Q: What does r2SCAN give for the recoil ejection of SiCl from the surface of Si(111), with one H on each top Si atom, then modified (H replaced by Cl: 5.2 per nm²) (kick along the outward normal to the group SiCl as a whole, which has 3 Si-Si bonds to the surface and whose Si lies 2.07 Å below the highest atom, 1.15 nm² cell at 0 K) (remark: this method missed its lab check on differences between elements' cohesive energies)?
A: The unrelaxed binding energy of SiCl (cost of removal as a neutral unit, all atoms fixed) is 6.21 eV.